a shorted capacitor of polar (Pca21) ZrO2 (001) between WSi2(110) electrodes, 8 cation planes thick, tetragonal WSi2 strained to fit the film, abrupt single-domain model, polarization counted from cubic fluorite; PBEsol with a finer k-mesh on r²SCAN+rVV10 geometries (remark: the same calculation in r2SCAN+rVV10 missed its lab check; the electrode is strained by up to 7.2%; includes any change in the interface's bonding); change in the electron barrier on polarization switching (pointing away from the electrode minus toward it): -0.58 eV
tetragonal BaTiO3(001) film (space group P4mm) between two short-circuited SrO-terminated SrRuO3(001) electrodes, 17 cation planes thick, ending in TiO2, at -0.6% biaxial strain, cubic perovskite SrRuO3 strained to fit the film, abrupt single-domain model; r²SCAN+rVV10 (remark: this method missed its lab check; sensitive to spin; includes any change in the interface's bonding); change in the electron barrier on polarization switching (pointing away from the electrode minus toward it): 0.89 eV; change in the electron barrier on polarization switching (pointing away from the electrode minus toward it, scaled to a thick film): 1.36 eV; effective screening length: 0.161 Å
a shorted capacitor of polar (Pca21) Hf0.5Zr0.5O2 (001) between Rh(111) electrodes, 8 cation planes thick, ordered alloy, fcc Rh strained to fit the film, abrupt single-domain model, polarization counted from cubic fluorite; TASK on r²SCAN+rVV10 geometries (remark: the same calculation in r2SCAN+rVV10 missed its lab check; the electrode is strained by up to 5.4%; includes any change in the interface's bonding); change in the electron barrier on polarization switching (pointing away from the electrode minus toward it): -0.31 eV
a shorted capacitor of tetragonal (P4mm) PbTiO3 (001) between Pt(001) electrodes, 17 cation planes thick, ending in TiO2, at -3% biaxial strain, fcc Pt strained to fit the film, abrupt single-domain model; LDA on r²SCAN+rVV10 geometries (remark: the same calculation in r2SCAN+rVV10 missed its lab check; includes any change in the interface's bonding); change in the electron barrier on polarization switching (pointing away from the electrode minus toward it): -0.24 eV
short-circuited W(110)/Hf0.5Zr0.5O2(001)/W(110) capacitor with a polar Pca2_1 film, 8 cation planes thick, ordered alloy, bcc W strained to fit the film, single domain, polarization counted from cubic fluorite, with Si in place of all the outermost cations at its top interface, at the top electrode; RPBE on r²SCAN+rVV10 geometries (remark: the same calculation in r2SCAN+rVV10 missed its lab check; an interface reacted; includes any change in the interface's bonding); change in the electron barrier on polarization switching (pointing away from the electrode minus toward it): 0.43 eV
shorted GaN thin-film capacitor (wurtzite structure, (0001) orientation) with WN(0001) electrodes terminated by tungsten, 8 cation planes thick, NiAs-type WN strained to fit the film, single domain; r²SCAN+rVV10 (remark: this method missed its lab check; an interface reacted; carriers spilled into the film in r2SCAN+rVV10, so barriers and fields reflect a pinned band edge, not the interface; includes any change in the interface's bonding); change in the electron barrier on polarization switching (pointing away from the electrode minus toward it): -0.65 eV; change in the electron barrier on polarization switching (pointing away from the electrode minus toward it, scaled to a thick film): -0.64 eV; effective screening length: -0.021 Å
wurtzite Al0.67Sc0.33N(0001) film sandwiched between two Al(111) electrodes under short-circuit boundary conditions, 6 cation planes thick, ordered alloy with zigzag chains of the rarer cation, fcc Al strained to fit the film, abrupt single-domain model; r²SCAN+rVV10 (remark: this method missed its lab check; the film is so thin that its interfaces distort its middle; an electrode reconstructed; includes any change in the interface's bonding); change in the electron barrier on polarization switching (pointing away from the electrode minus toward it): -0.20 eV; change in the electron barrier on polarization switching (pointing away from the electrode minus toward it, scaled to a thick film): -0.20 eV; effective screening length: -0.008 Å
MoN/o-Hf0.5Zr0.5O2/MoN stack in short circuit ((111)-oriented Pca2_1 film, Mo-terminated (0001) electrodes), 6 cation planes thick, ordered alloy, NiAs-type MoN strained to fit the film, abrupt single-domain model, polarization counted from cubic fluorite; PBEsol on r²SCAN+rVV10 geometries (remark: the same calculation in r2SCAN+rVV10 missed its lab check; the electrode is strained by up to 5.4%; includes any change in the interface's bonding); change in the electron barrier on polarization switching (pointing away from the electrode minus toward it): 0.24 eV
wurtzite ZnO(0001) film sandwiched between two Al(111) electrodes under short-circuit boundary conditions, 8 cation planes thick, fcc Al strained to fit the film, single domain; PBEsol on r²SCAN+rVV10 geometries (remark: the same calculation in r2SCAN+rVV10 missed its lab check; an electrode reconstructed; an interface reacted; sensitive to the k-mesh; carriers spilled into the film in r2SCAN+rVV10, so barriers and fields reflect a pinned band edge, not the interface; includes any change in the interface's bonding); change in the electron barrier on polarization switching (pointing away from the electrode minus toward it): -0.01 eV
wurtzite-type GaN(0001) capacitor with Ta-terminated TaC(111) electrodes at zero bias, 8 cation planes thick, rock-salt TaC strained to fit the film, single domain; PBEsol on r²SCAN+rVV10 geometries (remark: the same calculation in r2SCAN+rVV10 missed its lab check; an interface reacted; a band edge is near the Fermi level in r2SCAN+rVV10, so carriers may spill into the film; includes any change in the interface's bonding); change in the electron barrier on polarization switching (pointing away from the electrode minus toward it): 0.38 eV
VN/o-ZrO2/VN stack in short circuit ((001)-oriented Pca2_1 film, V-terminated (111) electrodes), 8 cation planes thick, rock-salt VN strained to fit the film, abrupt single-domain model, polarization counted from cubic fluorite; RPBE on r²SCAN+rVV10 geometries (remark: the same calculation in r2SCAN+rVV10 missed its lab check; the electrode is strained by up to 5.0%; includes any change in the interface's bonding); change in the electron barrier on polarization switching (pointing away from the electrode minus toward it): -0.21 eV
a shorted capacitor of polar (Pca21) HfO2 (001) between Ru(0001) electrodes, 8 cation planes thick, hcp Ru strained to fit the film, abrupt single-domain model, polarization counted from cubic fluorite; LDA on r²SCAN+rVV10 geometries (remark: the same calculation in r2SCAN+rVV10 missed its lab check; the electrode is strained by up to 6.4%; includes any change in the interface's bonding); change in the electron barrier on polarization switching (pointing away from the electrode minus toward it): -0.18 eV